According to r2SCAN ΔSCF, a Zn atom (neighbours O at 1.93, 1.97 and 2.05 Å; H at 1.63 Å; nearest metal Ga at 2.71 Å; 1.63 Å from the defect) at interstitial H (charge -1; as H on metal; nearest metals Zn at 1.6 Å, Ga at 1.9 Å, Ga at 2.9 Å, Ga at 2.9 Å and Ga at 3.0 Å) in amorphous ternary oxide containing gallium and zinc in a mole ratio of 2 to 1 (remark: not checked against measurements; a learned potential made the glass; usually not the lowest form at this charge; without the cell's charged background, about 0.2 eV higher per unit of positive charge) has a Zn 2p core-level binding energy shift relative to the Zn average in the defect-free film of -0.33 eV.
At the r2SCAN ΔSCF level, a Zn atom (neighbours O at 1.96, 1.98, 1.98 and 2.09 Å; nearest metal Zn at 2.71 Å; 2.54 Å from the defect) at an O vacancy (charge +2; the missing O was bonded to 2 Ga and 2 Zn; nearest metals Zn at 2.1 Å, Ga at 2.5 Å, Zn at 2.5 Å, Ga at 3.3 Å and Ga at 3.3 Å) in amorphous In-Ga-Zn oxide (In:Ga:Zn = 1:3:6) (remark: not checked against measurements; a learned potential made the glass; includes a lasting rearrangement of the glass; without the cell's charged background, about 0.2 eV higher per unit of positive charge) shows a Zn 2p core-level binding energy shift relative to the Zn average in the defect-free film of 0.74 eV.
At the HSE06 ΔSCF level, a Zn atom (bonded to 4 O at 1.90 to 2.12 Å; 2.1 Å from the defect's centre; 5.5 Å into the amorphous In3GaZn2O8 from the interface) at an O vacancy (charge +2; 4.0 Å into the amorphous In3GaZn2O8 from the interface) in a stack of amorphous In3GaZn2O8 capped with amorphous HfO2 (remark: atoms' shifts narrowly missed their lab check; one small model of the interface; atoms move off their sites; the defect has rebonded away from its first site) shows a core-level shift (CLS) of Zn 2p from its mean binding energy inside the pristine (defect-free) amorphous In3GaZn2O8 of 0.65 eV.
At the r2SCAN ΔSCF level, a Zn atom (neighbours O at 1.92, 1.93 and 2.04 Å; H at 1.69 Å; nearest metal In at 2.76 Å; 1.69 Å from the defect) at an O vacancy holding one H (charge +1; as H on metal; the missing O was bonded to 1 In, 1 Ga and 1 Zn; nearest metals Zn at 1.9 Å, In at 2.2 Å, In at 3.0 Å, Zn at 3.1 Å and Zn at 3.1 Å) in a-In–Ga–Zn–O with cation ratio In:Ga:Zn = 2:1:3 (remark: not checked against measurements; a learned potential made the glass; includes a lasting rearrangement of the glass; without the cell's charged background, about 0.2 eV higher per unit of positive charge) shows a Zn 2p core-level binding energy shift relative to the Zn average in the defect-free film of 0.10 eV.
At the HSE06 ΔSCF on r2SCAN geometries level, a Zn atom (neighbours O at 1.95, 1.97 and 1.98 Å; H at 1.65 Å; nearest metal In at 2.87 Å; 1.64 Å from the defect) at interstitial H (charge -1; as H on metal; nearest metals Zn at 1.6 Å, In at 2.2 Å, Zn at 2.4 Å, Zn at 3.1 Å and In at 3.3 Å) in amorphous ternary oxide containing indium and zinc in a mole ratio of 1 to 2 (remark: not checked against measurements; a learned potential made the glass; usually not the lowest form at this charge; without the cell's charged background, about 0.2 eV higher per unit of positive charge) shows a Zn 2p core-level binding energy shift relative to the Zn average in the defect-free film of -0.37 eV.
At the LAK ΔSCF on r2SCAN geometries level, a Zn atom (neighbours O at 2.00, 2.01, 2.02 and 2.16 Å; H at 1.77 Å; nearest metal Zn at 2.92 Å; 1.77 Å from the defect) at interstitial H (charge -1; as H on metal; nearest metals Zn at 1.8 Å, Zn at 1.8 Å, Zn at 2.6 Å, Zn at 2.8 Å and Zn at 2.8 Å) in amorphous Ga-Zn oxide (Ga:Zn = 1:5) (remark: not checked against measurements; a learned potential made the glass; usually not the lowest form at this charge; without the cell's charged background, about 0.2 eV higher per unit of positive charge) shows a Zn 2p core-level binding energy shift relative to the Zn average in the defect-free film of -0.46 eV.
According to PBEsol ΔSCF on r2SCAN geometries, a nearest-neighbor Zn_In–Zn_In pair in bixbyite diindium trioxide in Ia-3 (charge 0, on the In site with 6 O at 2.13 to 2.23 Å, atom: Zn with 6 O at 2.02 to 2.33 Å, part of the defect) (remark: such values missed their lab check, which had only other elements) has a Zn 2p XPS chemical shift vs. Zn on the In site (q = -1) of 0.49 eV.
At the HSE06 ΔSCF on r2SCAN geometries level, a Zn atom (neighbours O at 1.93, 2.00 and 2.01 Å; H at 1.59 Å; nearest metal Zn at 2.74 Å; 1.59 Å from the defect) at an O vacancy holding one H (charge -1; as H on metal; the missing O was bonded to 1 Ga and 3 Zn; nearest metals Ga at 1.7 Å, Zn at 1.9 Å, Zn at 2.1 Å, Zn at 2.3 Å and Ga at 3.5 Å) in amorphous ternary oxide containing gallium and zinc in a mole ratio of 1 to 2 (remark: not checked against measurements; a learned potential made the glass; metals trap two of the electrons, and in HSE06 such forms are almost never as stable as charge +1; without the cell's charged background, about 0.2 eV higher per unit of positive charge) shows a Zn 2p core-level binding energy shift relative to the Zn average in the defect-free film of -0.14 eV.
According to HSE06 ΔSCF on r2SCAN geometries, a Zn atom (neighbours O at 1.97, 1.98, 2.12 and 2.17 Å; H at 1.72 Å; nearest metal Ga at 2.69 Å; 1.72 Å from the defect) at an O vacancy holding one H (charge -1; as H on metal; the missing O was bonded to 2 Ga and 1 Zn; nearest metals Ga at 1.6 Å, Ga at 1.6 Å, Zn at 2.3 Å, Ga at 2.9 Å and Ga at 3.1 Å) in amorphous ternary oxide containing gallium and zinc in a mole ratio of 5 to 1 (remark: not checked against measurements; a learned potential made the glass; metals trap two of the electrons; without the cell's charged background, about 0.2 eV higher per unit of positive charge) has a Zn 2p core-level binding energy shift relative to the Zn average in the defect-free film of 0.18 eV.
According to HSE06 ΔSCF on r2SCAN geometries, Sc_Zn in sphalerite (zinc monosulfide) (charge +1, atom: Zn with 4 S at 2.31 to 2.38 Å, 3.9 Å from the defect) (remark: such values missed their lab check, which had only other elements) has a Zn 2p core-level shift (CLS) referenced to the ideal bulk crystal of 0.44 eV.
According to LAK ΔSCF on r2SCAN geometries, the nearest metal to an H on metal at an O vacancy holding two H (charge 0) in a-In–Ga–Zn–O with cation ratio In:Ga:Zn = 1:3:2 (remark: not checked against measurements; a learned potential made the glass) has a mean Zn 2p core-level binding-energy shift over 4 Zn sites (relative to the Zn mean in the defect-free film) of 0.23 eV, a minimum Zn 2p core-level binding-energy shift over 4 Zn sites (relative to the Zn mean in the defect-free film) of -0.12 eV, a Zn 2p core-level binding energy shift relative to the Zn average in the defect-free film (maximum over 4 sites where the atom is Zn) of 0.68 eV and a 1σ scatter in ΔE_B(Zn 2p) over 4 sites where the atom is Zn of 0.33 eV.
According to r2SCAN ΔSCF, a Zn atom (with a share of the trapped electrons; neighbours O at 1.93, 2.01 and 2.05 Å; nearest metal Ga at 2.50 Å; 2.74 Å from the defect) at interstitial H (charge -1; as a hydroxyl; nearest metals Zn at 2.4 Å, Zn at 2.4 Å, Zn at 2.6 Å, Zn at 2.7 Å and Zn at 3.2 Å) in amorphous ternary oxide containing gallium and zinc in a mole ratio of 1 to 1 (remark: not checked against measurements; a learned potential made the glass; metals trap two of the electrons; includes a lasting rearrangement of the glass; without the cell's charged background, about 0.2 eV higher per unit of positive charge) has a Zn 2p core-level binding energy shift relative to the Zn average in the defect-free film of -0.38 eV.